r2SCAN+U run on CoMoF₅ (space group I4̄) finished: compression modulus = 33 GPa